rearranged form of bare monoclinic HfO2(001), recoil ejection of O from the surface, kick along the outward normal to the O atom, which has 4 O-Hf bonds to the surface and lies 2.13 Å below the highest atom, 1.06 nm² cell at 0 K | r²SCAN molecular dynamics (remark: not checked against measurements) | outward kinetic energy left to the O once it has escaped (estimated after a recoil of 13.89 eV) 0.36 eV